formula	symmetry	system	theory	remark	net spin moment of the cell [μB]	largest spin moment on one atom [μB]
GeSi<sub>3</sub>	P3m1	As incorporated on the Si sublattice (site 5 of 9), 1 in 27	PBEsol	doubtful	0.000	0.000
Li<sub>2</sub>In<sub>2</sub>SeS<sub>3</sub>	C2	P incorporated on the S sublattice (site 2 of 2), 16.7% P	PBEsol	-	1	0.396
In<sub>2</sub>Al<sub>2</sub>As<sub>3</sub>P	Fmm2	Hg incorporated on the In sublattice, 10% Hg	PBE	doubtful	0.492	0.052
Mg<sub>3</sub>CdZn<sub>4</sub>O<sub>8</sub>	Pm	neutral Mg vacancy (site 2 of 3), 32-atom cell	r²SCAN	-	2	0.305
Sc2ZnSiO6	P21/c	neutral Si vacancy, 40-atom cell	optB88-vdW	doubtful	0.368	0.109
Ba<sub>2</sub>HfZrO<sub>6</sub>	Fm-3m	vanadium incorporated on the Zr sublattice, 25% V	r2SCAN+rVV10	-	1.009	0.968
In<sub>2</sub>SeS	P-6m2	Cl incorporated on the Se sublattice, 1 in 8	LDA	doubtful: the moment doesn't fit the electron count, so bands are partly filled on this k-mesh	0.556	0.089
CoRu<sub>7</sub>Ge<sub>4</sub>Si<sub>4</sub>	P1	close pair	LDA	doubtful: the moment doesn't fit the electron count, so bands are partly filled on this k-mesh	1.324	0.537
potassium metaantimonate	R-3	Sn incorporated on the Sb sublattice, 1 in 8	rSCAN	-	1	0.123
Mn<sub>2</sub>TiSnO<sub>6</sub>	R3	In incorporated on the Ti sublattice, 1 in 4	r²SCAN	-	1	4.157
Pb2SnI6	P-3m1	neutral Cu interstitial, 36-atom cell	LDA	doubtful	0.037	0.016
In<sub>5</sub>P<sub>2</sub>As<sub>3</sub>	Cm	neutral In vacancy (site 5 of 5), 30-atom cell	r²SCAN	doubtful: the moment doesn't fit the electron count, so bands are partly filled on this k-mesh	1.34	0.197
Cd<sub>2</sub>SSe	P1	As incorporated on the S sublattice (site 1 of 3), 1 in 6	vdW-DF	doubtful	0.446	0.188
CaFe<sub>2</sub>Si<sub>4</sub>O<sub>12</sub>	C2	N incorporated on the O sublattice (site 5 of 6), 1 in 24	PBEsol	not the ground state	15	3.805
half-Heusler titanium cobalt antimonide	F-43m	neutral F interstitial, 24-atom cell	r2SCAN+rVV10	-	1	0.847
KLi<sub>4</sub>NbO<sub>5</sub>	P-1	neutral Li antisite on the Nb site, 44-atom cell	r2SCAN+D3(BJ)-ATM	-	4	0.743
KMgAs	P4/nmm	Al incorporated on the Mg sublattice, 1 in 8	PBE	doubtful	0.106	0.012
Na<sub>3</sub>ClI<sub>2</sub>	P-3m1	neutral Na self-interstitial, 24-atom cell	PBE	doubtful	0.109	0.003
Ga<sub>3</sub>P<sub>2</sub>As	I-4m2	neutral Ga vacancy (next to 4 P), 30-atom cell	PBEsol	-	0.925	0.124
Sr2HfRuO6	No. 87	fluorine-on-oxygen substitution (6-fold site), dopant: F, 16.7%	LDA	-	0.987	0.521
Mo<sub>2</sub>SSe<sub>3</sub>	P-6m2	Cl incorporated on the S sublattice, 1 in 6	PBE+D3(BJ)	doubtful: the moment doesn't fit the electron count, so bands are partly filled on this k-mesh	0.841	0.194
CuAu-I InAlAs<sub>2</sub>	-	neutral As vacancy, 32-atom cell	SCAN	doubtful	0.474	0.025
nickel monoxide	R-3m	Fe incorporated on the Ni sublattice, 1 in 14	PBEsol	doubtful: the moment doesn't fit the electron count, so bands are partly filled on this k-mesh	2.365	3.500
InGa<sub>3</sub>AlN<sub>5</sub>	Cm	neutral Ga vacancy (site 1 of 3), 30-atom cell	PBE	-	3.001	0.432